* cesium rubidium neptunium chloride Cs₂RbNpCl₆ in #14: r2SCAN+U unsigned on-site spin magnetic moment (Np, w/ SOC) 3.58 μ_B, total spin magnetic moment with spin-orbit coupling 3.88 μB per formula unit
* rubidium magnesium vanadium bromide Rb₂MgVBr₆ in #166: r2SCAN+U+rVV10 net spin moment 0.00 μB per atom